crystal, space group, theory, remark, formation energy [eV atom⁻¹]
InBN2, Cm, PBEsol, doubtful: it includes the strain energy of another functional's geometry, 0.0
MgZn₇S₆Se₂, P3m1, LDA, doubtful: it includes the strain energy of another functional's geometry, -0.9
Cu3Au-type Ag₃In, -, SevenNet-l3i5 (machine-learned potential), -, 0.0
MnPtSb, P4₂/mmc, r2SCAN, -, -0.5
In2GaYN4, Cm, PET-OMat-S (machine-learned potential), -, -0.4
Sn2CGe, P-4m2, revPBE, -, 0.6
Li₂TaSbO₆, R-3, PW91, doubtful: it includes the strain energy of another functional's geometry, -2.2
In₅ScN₆, P31m, PET-MAD-S 1.6 (machine-learned potential), -, -0.4